DFT results

In4Al2N5P (P3m1), on the lattice of Ga4Al2N5P | r2SCAN | average distance from each atom to its closest neighbor: 1.930 Å | mean first-shell distance ⟨R⟩ for the In site: 2.016 Å
InC (No. 225), on the lattice of InN | PBEsol | average distance from each atom to its closest neighbor: 2.320 Å | ⟨d⟩ from the C site to its 6 NNs: 2.320 Å